r2SCAN+U predicts that CaLaFeO4 (C2221) has a largest sphere-integrated spin magnetic moment of 3.86 Bohr magnetons, an average spin splitting within 1 eV below the valence band maximum of 0.022 eV, an average spin splitting within 1 eV above the conduction band minimum of 0.010 eV and a min E(other magnetic orders) − min E(altermagnetic orders) of 0.2 meV per magnetic atom.

r2SCAN predicts that tin-119 Mössbauer spectra of CaYNi$_4$Sn$_2$ (No. 187) has an isomer shift (IS) at the Sn site relative to CaSnO$_3$ or SnO$_2$ of 1.51 mm/s, a Sn quadrupole splitting of -1.63 mm/s, a tin electric field gradient (V$_{zz}$) of 19.7 ×10²¹ V/m² and a quadrupole asymmetry parameter for tin of 0.00.